DFT results

Formula	Symmetry	Case	Method	Remark	Result
Ruddlesden-Popper Sr3Ti2O7 with 1 Pb for Sr in 2 formula units	-	stress-free, space group P1, the ideal Ruddlesden-Popper cell's axes a ≤ b, single domain at 0 K and fixed strain	LDA	the same calculation in r2SCAN+rVV10 missed its lab check; the cell is polar, so this may be a frozen ferroelectric's response	permittivity between fields of ±1 MV/cm (along a) 131; polarization induced by 1 MV/cm (along a, in the stiffer sense) 11.38 μC/cm²; energy density stored at 1 MV/cm (along a, in the stiffer sense) 5.24 J/cm³; polarization induced by 1 MV/cm (along a, in the softer sense) 11.62 μC/cm²; energy density stored at 1 MV/cm (along a, in the softer sense) 5.30 J/cm³
gaseous GaMe2Cl	-	name: chlorodimethylgallium	r2SCAN-D4//ωB97X-D3(BJ)	this method's mean absolute error is over its lab check's limit	vertical ionization energy 9.60 eV
second transition state in the aqueous cleavage of the Si-O bond of Si((CH2)3NH2)(OH)2-OSiH3 (a cluster model of a low-k film or a silane's monolayer) by HF with H3O⁺	-	3 further explicit waters, etchant at 1 mol/L, its parts already together, associative path; at this point: H transfer	ωB97M-V/SMD//B3LYP-D4	-	Si-O Wiberg bond order (bond to the leaving group) 0.41; intrinsic atomic orbital charge on the central Si 1.82 e; intrinsic atomic orbital charge on the leaving O -0.93 e
SiHCl* → SiH* + Cl* on Cu(111)	-	-	RPBE//rev-vdW-DF2	not checked against measurements	reaction energy (each species adsorbed separately) 0.19 eV
gas-phase dissociative electron attachment e⁻ + SiCl3(NEtMe) → SiCl3 + NEtMe⁻	-	-	ωB97M-V//ωB97X-D3(BJ)	not checked against measurements	thermochemical threshold energy at 0 K 3.63 eV
H interstitial in amorphous In-Ga-O (In:Ga = 1:1)	-	charge -1, as a hydroxyl whose O is bonded to Ga at 1.88 Å, Ga at 1.96 Å, with the next O 1.55 Å from H	r²SCAN	a learned potential made the glass; this method's wavenumbers just missed their lab check	harmonic O-H stretch wavenumber 2902 cm-1; O-H bond length 1.002 Å; Bader charge of H 0.63 e
thermal atomic layer deposition of Ru on Ru(0001) from RuCl4 and Al(CH3)3, with RuCl4 dosed first	-	doses: 10 Pa for 2 s then 100 Pa for 10 s, with 5 s purges	a mean-field microkinetic model on optB88-vdW//rev-vdW-DF2 (worse than guessing on published processes)	this model missed its lab check; no growth of Ru, with solid C favoured; that may be false, as this functional puts deposition too far uphill; not yet steady	net Ru growth per cycle (100 °C) 0.00 atoms/nm²
initially bare InP(110), after adsorbing 4.1 HF per nm²	-	removal of one surface atom as InF3(g), 1.47 nm² cell	rev-vdW-DF2//r2SCAN+rVV10	not checked against measurements; a rebuilt layer, which a real surface needn't reach; an upper bound	removal energy (at the easiest site found, with any ligands taken from the surface) 3.73 eV
first intermediate in the aqueous cleavage of the Si-O bond of Si(OH)3-OGa(OH)2(H2O) (a cluster model of a silicate of Ga) by acid hydrolysis with H3O⁺	-	3 further explicit waters, etchant at 1 mol/L, associative path; at this point: adduct	ωB97M-V/SMD//B3LYP-D4	-	Si-O Wiberg bond order (bond to the leaving group) 0.51; intrinsic atomic orbital charge on the central Si 1.90 e; intrinsic atomic orbital charge on the leaving O -0.84 e
monoclinic Ga<sub>2</sub>O<sub>3</sub>	-	H<sub>i</sub>-Mg<sub>Ga</sub> associate, in its lowest form at each charge	HSE	the supercell may bias an open shell's anisotropy; not checked against measurements	lowest principal value of the elastic dipole (positive if it expands the crystal) (charge +1, Fermi level at the valence band top) 2.1 eV; middle principal value of the elastic dipole (positive if it expands the crystal) (charge +1, Fermi level at the valence band top) 6.8 eV; highest principal value of the elastic dipole (positive if it expands the crystal) (charge +1, Fermi level at the valence band top) 9.9 eV
monoclinic ZrO<sub>2</sub>	-	Zr<sub>i</sub>, charge -1, spin 1/2, about C1 symmetry, nucleus: Zr with 6 O at 2.13 to 2.48 Å and 2 Zr at 2.63 to 2.67 Å, part of the defect, 2.67 Å from the atom with the most spin	HSE	hardly checked against measurements for such a metal; much of the isotropic part may be the PAW potential's error; the isotropic part is numerically unsure by about 3 MHz; the orbital term is left out, and may be large; the isotropic part lacks core polarization	isotropic ⁹¹Zr hyperfine coupling a -79.7 MHz
otherwise H-covered Si(111)	-	reaction SiHCl3(g) → SiHCl2* + Cl* (dissociative adsorption) at two neighbouring top atoms (bare Si and bare Si), 1.15 nm² cell	rev-vdW-DF2//r2SCAN+rVV10	r2SCAN+rVV10 missed its lab check on barriers	activation barrier (from the adsorbed state) 0.09 eV; transition-state energy (relative to the separated reactants) -0.27 eV; reverse barrier 2.35 eV; overall barrier (largest rise from any state to a later one) 0.09 eV
L12 LuPt<sub>3</sub>	-	r2SCAN structure	GGA-PBEsol	-	ballistic conductance per area (across the (001) plane) 0.693 ×10¹⁵ S/m²; ballistic conductance per area (across the (110) plane) 0.708 ×10¹⁵ S/m²; ballistic conductance per area (across the (111) plane) 0.741 ×10¹⁵ S/m²
HfSi	Pnma	(001) surface, outer planes as cut: Hf/Si/Si/Hf at depths of 0.0/0.1/1.2/1.3 Å, axes: 6.9 × 3.8 × 5.2 Å	r2SCAN+rVV10//rev-vdW-DF2	not checked against measurements	work function 3.89 eV
gas-phase reaction Mg(OiPr)2 + NH3 → Mg(NH2)(OiPr) + iPrOH	-	-	r2SCAN-D4//PBE0-D3(BJ)	not checked against measurements	reaction enthalpy at 298 K 61.8 kJ/mol
aqueous oxidation of the Si-Ge bond of Si(GeH3)(OH)2-GeH3 (a cluster model of SiGe) by peracetic acid with HF	-	3 further explicit waters, etchant at 1 mol/L, its parts already together, multistep oxidation	ωB97M-V/C-PCM//B3LYP-D4	this method missed its lab check; the change with temperature is unreliable; ωB97M-V's barriers for Ge and SiGe are far above those from measured etch rates	log10 of the Eyring rate per bond in s⁻¹ (80 °C, 1 mol/L of preassociated etchant) -1.2
pre-reaction complex of the gas-phase ligand exchange MoCl<sub>5</sub> + SiH(CH<sub>3</sub>)<sub>3</sub> → MoHCl<sub>4</sub> + SiCl(CH<sub>3</sub>)<sub>3</sub>	-	doublet	ωB97X-D3(BJ)	-	entropy at 298 K and 1 bar relative to the separated reactants -161.4 J/(mol K); Mo-Si distance (additional bond between the two reactants) 3.39 Å; Mo-Si Mayer bond order (additional bond between the two reactants) 0.15; total Hirshfeld charge on the first reactant's atoms -0.14 e; net spin population on the first reactant's atoms 1.00
RuH<sub>2</sub>(PF<sub>3</sub>)<sub>2</sub> adsorption on Ru/Si-terminated CsCl-type RuSi(110)	-	-	rev-vdW-DF2	-	shortest bond from adsorbate Ru to surface Si 2.45 Å; shortest bond from adsorbate Ru to surface Ru 2.88 Å; shortest bond from adsorbate H to surface Ru 1.90 Å; Ru-P bond length within the adsorbate 2.21 Å; longest F-P bond length within the adsorbate 1.59 Å; Ru-H bond length within the adsorbate 1.76 Å
sinoite (Si<sub>2</sub>ON<sub>2</sub>)	-	Cu<sub>i</sub>	DD-RSH-CAM	a lower state may be missing; the carriers may be the host's own; less sure for a partly filled d or f shell; the host's gap may be too wide; this method missed its lab check	transition level above valence band (+1/-1) 6.16 eV; transition level below conduction band (+1/-1) 1.95 eV
bixbyite In<sub>2</sub>O<sub>3</sub>	Ia-3	Gd<sub>In</sub>, on the 24d site with 6 O neighbours at a mean 2.19 Å, with the pure elements as reservoirs	HSE	the guest's 4f shell is frozen; not checked against measurements	formation energy with Fermi level in mid gap -4.50 eV; most stable charge with Fermi level in mid gap 0.00 e; formation energy with Fermi level at valence band top (charge 0) -4.50 eV
Ne–Mg pair (neutral atoms, isolated)	-	lowest electronic state found, relative to the separate atoms	scalar-relativistic Hartree-Fock	not checked against measurements	interaction energy (0.8 Å apart) 92.14 eV; interaction energy (0.9 Å apart) 55.27 eV; interaction energy (1 Å apart) 33.18 eV; interaction energy (1.1 Å apart) 20.14 eV; interaction energy (1.2 Å apart) 12.44 eV; interaction energy (1.3 Å apart) 7.874 eV
underdense amorphous InGaZnO<sub>4</sub> of density 4.75 g/cm³	-	O atom (bonded to 3 In at 2.02 to 2.11 Å), defect-free, quenched sample 3	r²SCAN	such values missed their lab check; a learned potential made the glass	quadrupole coupling C_Q of ¹⁷O 3.69 MHz; field-gradient asymmetry η 0.31
H–Ba pair (neutral atoms, isolated)	-	lowest electronic state found, relative to the separate atoms	scalar-relativistic MP2	not checked against measurements	interaction energy (0.9 Å apart) 24.63 eV; interaction energy (1 Å apart) 16.15 eV; interaction energy (1.1 Å apart) 10.62 eV; interaction energy (1.2 Å apart) 6.887 eV; interaction energy (1.3 Å apart) 4.295 eV; interaction energy (1.4 Å apart) 2.447 eV
cerium-doped Hf<sub>0.5</sub>Zr<sub>0.5</sub>O<sub>2</sub> in the polar Pca2_1 phase, Ce on 6.25% of cation sites	-	(111) film at +3% biaxial strain, one quasi-random Hf15Zr15Ce2O64 cell, uniform polarization reversal through the tetragonal structure	r2SCAN+rVV10	the tetragonal structure is no minimum here, so the path may pass by others	mean travel of the anions relative to the cations 0.463 Å; effective charge of an anion over its travel -1.92 e